Simulation summary

C$_{13}$H$_{10}$N$_{4}$O$_{5}$ (C2, monoclinic) by r2SCAN+D3(BJ) -> minimum first-shell distance around O 1.223 Å, largest O–ligand distance in the first coordination shell 1.233 Å
Bi2 O6 Ru1 Ti1 (C2/m, monoclinic) by r2SCAN -> minimum first-shell distance around O 1.917 Å, largest O–ligand distance in the first coordination shell 2.024 Å
beta-tungsten oxide (W$_{10}$O$_{29}$), sheared by +2.4% between the [001] and [010] axes by r2SCAN -> minimum first-shell distance around O 1.745 Å
BT2 (BaTi$_{2}$O$_{5}$) (C2/m, monoclinic) by r2SCAN -> minimum first-shell distance around O 1.729 Å, largest O–ligand distance in the first coordination shell 2.163 Å
Na2Li2TiS2O2 (C2/m) by r2SCAN -> minimum first-shell distance around O 1.858 Å, largest O–ligand distance in the first coordination shell 2.090 Å
Sr2VGeO6 (Fm-3m), +0.75% shear strain between [001] and [110] by r2SCAN (remark: doubtful) -> minimum first-shell distance around O 1.880 Å, largest O–ligand distance in the first coordination shell 1.954 Å
CH$_{7}$N$_{7}$O$_{4}$ (Pc, monoclinic) by r2SCAN+D3(BJ) -> minimum first-shell distance around O 1.222 Å, largest O–ligand distance in the first coordination shell 1.244 Å
C$_{14}$H$_{24}$N$_{2}$NiO$_{15}$P$_{4}$ (C2/c, monoclinic) by rVV10 -> minimum first-shell distance around O 0.997 Å